{"formula": "(11-22)-oriented trigonal Mn2SrF6 surface", "sg": "P-31m", "xc": "r2SCAN+U", "surface energy γ [J/m²]": 0.54}
{"formula": "orthorhombic Y5As4S", "sg": "Immm", "xc": "DFT (r2SCAN)", "ρ [g/cm^3]": 5.37, "energy relative to competing phases [meV/atom]": 5, "cohesive energy (E_coh) [eV/atom]": 5.44, "total density of states (TDOS) at EF [per eV per atom]": 0.18}
{"formula": "La2Ir9B6", "sg": "P6/mmm", "xc": "DFT (r2SCAN)", "E_f [eV/atom]": -0.67}
{"formula": "monoclinic Y8As4S3", "sg": "C2/m", "xc": "anisotropic Eliashberg theory in r2SCAN", "anisotropic Eliashberg Tc (r2SCAN) [K]": 0.2}
{"formula": "orthorhombic Zn5Te4S", "sg": "Imm2", "case": "temperature: 900, bands: hse06, doping: 19", "xc": "Boltzmann transport with scattering in proportion to the density of states (r2SCAN's bands fitted to HSE06's, with spin-orbit coupling)", "thermoelectric power for 10¹⁹ electrons/cm³ at 900 K in the DOS scattering model [μV/K]": -151, "Seebeck coefficient α at nh = 10¹⁹ cm⁻³ and T = 900 K with relaxation time τ ∝ 1/DOS [μV/K]": 321}
{"formula": "La2MgMnO6", "sg": "R-3", "case": "(10-14) surface", "xc": "r2SCAN+U", "surface energy γ [J/m²]": 1.33}
{"formula": "naldrettite (Pd2Sb)", "case": "(112) facet", "xc": "DFT (r2SCAN)", "surface energy γ [J/m²]": 0.97}
{"formula": "(100)-oriented orthorhombic indium monosulfide surface", "sg": "Pnnm", "xc": "DFT (r2SCAN)", "remark": "perhaps lowered by a distortion", "surface energy γ [J/m²]": 0.45}
{"formula": "rhombohedral CuGdO2", "sg": "R-3m", "xc": "Meep, on r2SCAN+U with the gap of HSE06", "wire-grid polarizer extinction ratio at 193 nm [dB]": 20.9, "transmission of the wire grid at 193 nm [%]": 34}
{"formula": "monoclinic InYS3", "sg": "P21/m", "xc": "HSE06 with spin-orbit coupling where it matters, at 300 K", "valence-band DOS effective mass md* from HSE06 [m₀]": 2.00}
{"formula": "tetragonal Ta5Sr3O15", "sg": "P4/mbm", "xc": "DFT (r2SCAN)", "net magnetic moment μ [μ_B/atom]": 0.00}
{"formula": "trigonal CuBiTe2", "sg": "P3m1", "case": "temperature: 300", "xc": "Boltzmann equation in r2SCAN+rVV10", "directionally averaged lattice thermal conductivity κL at 300 K from the r2SCAN phonon BTE [W/(m K)]": 1.45, "lattice thermal conductivity along the least conductive direction at 300 K (BTE, r2SCAN) [W/(m K)]": 1.22, "r2SCAN Boltzmann-transport lattice thermal conductivity anisotropy (highest/lowest direction) at 300 K": 1.28, "average frequency-normalised phonon linewidth at 300 K (Boltzmann transport, r2SCAN) [%]": 4.28, "relative coherence contribution to the lattice thermal conductivity at 300 K (BTE, r2SCAN) [%]": 5.41}
{"formula": "CuBe2GaSe4", "sg": "I-42m", "case": "(102) surface", "xc": "r2SCAN+rVV10", "surface energy γ [J/m²]": 0.63}
{"formula": "rhombohedral Mg4TeSe3", "sg": "R3m", "xc": "DFT (r2SCAN)", "volume [Å³/atom]": 28.1}
{"formula": "hexagonal GaInSe3", "sg": "P61", "xc": "DFT (r2SCAN)", "volume [Å³/atom]": 27.3}
{"formula": "monoclinic TaCsSBr4", "sg": "C2", "xc": "DFT (r2SCAN)", "shear modulus [GPa]": 5, "Young's modulus [GPa]": 14}
{"formula": "Co5Si2B", "sg": "I4/mcm", "xc": "DFT (r2SCAN)", "maximum on-site magnetic moment [μ_B]": 1.44, "μ0M [T]": 0.76, "magnitude of the spin polarization at the Fermi level [%]": 35, "energy of the lowest non-ferromagnetic order relative to the ferromagnetic state [meV per magnetic atom]": 39}
{"formula": "μ-Fe7W6", "xc": "DFT (r2SCAN)", "average C_abs/V of a small sphere in water (λ = 700–1350 nm) [μm² per μm³]": 3.4, "average C_abs/V of a small sphere in water (λ = 400–700 nm) [μm² per μm³]": 10.6}
{"formula": "monoclinic Sc6AsSe5", "sg": "C2/m", "xc": "DFT (r2SCAN)", "intrinsic London penetration depth from r²SCAN, with any correction for spin-orbit coupling [nm]": 63, "r2SCAN superconducting coherence length in the clean limit, including any spin-orbit correction [nm]": 1257, "λep⟨(ħω)²⟩ in r²SCAN, including any correction for spin–orbit coupling [meV²]": 156, "logarithmic moment ω_log of the Eliashberg spectral function at the r2SCAN level, after any spin-orbit correction [meV]": 17.5, "Jd (clean limit) [MA/cm²]": 2.05}
{"formula": "rhombohedral Zr4GaSe8", "sg": "R-3m", "xc": "r2SCAN+rVV10", "shear modulus [GPa]": 27, "Young's modulus [GPa]": 62}
{"formula": "orthorhombic InSrON", "sg": "Pca21", "xc": "hybrid DFT (HSE06)", "calculated band gap Eg [eV]": 1.82}
{"formula": "(001)-oriented tetragonal In6PdBa surface", "sg": "P4/mmm", "xc": "DFT (r2SCAN)", "WF [eV]": 3.02}
{"formula": "orthorhombic Mg2PN3", "sg": "Cmc21", "xc": "hybrid DFT (HSE06)", "calculated min. direct gap [eV]": 5.80}
{"formula": "(101)-oriented tetragonal TbNaO2 surface", "sg": "I41/amd", "xc": "DFT (r2SCAN)", "surface energy γ [J/m²]": 0.87}
{"formula": "cubic Cd3MgSe4", "sg": "P-43m", "xc": "hybrid DFT (HSE06)", "HSE06 lattice thermal conductivity in the a direction at 300 K from the phonon BTE [W/(m K)]": 6.32, "lattice thermal conductivity along the b axis at 300 K from the Boltzmann transport equation with HSE06 [W/(m K)]": 6.32, "HSE06 κph(300 K) along the crystallographic c axis from the Peierls–Boltzmann equation [W/(m K)]": 6.32, "mean free path above which phonons carry half of the heat at 300 K (Boltzmann transport, HSE06) [nm]": 149.4, "isotopically pure mean κL at 300 K (HSE06, BTE) [W/(m K)]": 6.43, "four-phonon scattering fraction for heat-carrying phonons at 300 K (BTE, HSE06) [%]": 21.0}
{"formula": "Ba2VS4", "sg": "P21/m", "xc": "r2SCAN+rVV10", "ρ [g/cm^3]": 3.98, "energy relative to competing phases [meV/atom]": 17, "cohesive energy (E_coh) [eV/atom]": 4.99}
{"formula": "Tc2Ge", "sg": "Pnma", "xc": "DFT-PBEsol", "volume [Å³/atom]": 14.0}
{"formula": "rhombohedral Zn17Y2", "sg": "R-3m", "xc": "DFT-PBEsol", "shear modulus [GPa]": 62, "Young's modulus [GPa]": 154}
{"formula": "monoclinic CuHf3Si3", "sg": "C2/m", "xc": "r2SCAN, with independent particles", "film extinction coefficient at 365 nm": 2.45, "thin-film refractive index (n) at λ = 365 nm": 3.06}
{"formula": "tetragonal Pb2IClF2", "sg": "P4mm", "xc": "r2SCAN+rVV10", "ρ [g/cm^3]": 7.38, "energy relative to competing phases [meV/atom]": 12, "cohesive energy (E_coh) [eV/atom]": 3.67}
{"formula": "HfTiSb", "sg": "Pnma", "xc": "DFT (r2SCAN)", "ρ [g/cm^3]": 9.55, "energy relative to competing phases [meV/atom]": -38, "cohesive energy (E_coh) [eV/atom]": 5.12, "total density of states (TDOS) at EF [per eV per atom]": 0.55}
{"formula": "(10-11)-oriented 15R-zinc sulphide surface", "sg": "R3m", "xc": "r2SCAN+rVV10", "surface energy γ [J/m²]": 0.76}